Calculated properties

## M-phase (P21/c) Hf₀.₅Zr₀.₅O₂ (001) film with 6 layers of metal ions and vacuum on both sides, Hf and Zr in alternate planes, 2×1 cell, bare, doped with 1 Si for Hf per 53 Å² cell, dopants in the second cation layer at the face with the lower vacuum level before doping
LDA on r2SCAN+rVV10 geometries results
remark: not checked against measurements
solution energy (taking up α-cristobalite and giving off monoclinic HfO2): 1.294 eV per Si
change on doping in the vacuum-level step (face with the higher vacuum level before doping minus face with the lower vacuum level before doping): -0.07 eV

## M-phase (P21/c) ZrO₂ (111) film with 6 layers of metal ions and vacuum on both sides, bare surfaces, 1 Si at Zr sites per 49 Å² cell, dopants in the cation layer just below the surface
PBEsol on r2SCAN+rVV10 geometries results
remark: not checked against measurements
solution energy (taking up α-cristobalite and giving off monoclinic ZrO2): 1.469 eV per Si
change on doping in the vacuum-level step (face near the dopants minus far face): -0.03 eV

## self-supporting (101)-cut sheet of tetragonal anatase (I41/amd) TiO₂ made up of 6 layers of cations, 2×1 cell, bare, 1 Si_Ti per 39 Å² cell, dopants in the second cation layer
PBEsol on r2SCAN+rVV10 geometries results
remark: not checked against measurements
solution energy (taking up α-cristobalite and giving off rutile TiO2): 0.668 eV per Si
change on doping in the vacuum-level step (face near the dopants minus far face): 0.00 eV